DFT results

| Compound | Theory | Al-C distance in the transition state (breaking bond) [Å] | C-H distance in the transition state (forming bond) [Å] | Magnitude of the transition state's imaginary frequency (rigid slab) [cm-1] | Net Bader charge on the adsorbate in the transition state [e] | Zero-point correction to the forward barrier [eV] |
|---|---|---|---|---|---|---|
| reaction Al(CH3)* + H* → Al* + CH4* on Al/Cu-terminated η2-CuAl(001) (axes b < c < a) | rev-vdW-DF2 | 2.23 | 1.50 | 1335 | -0.29 | -0.02 |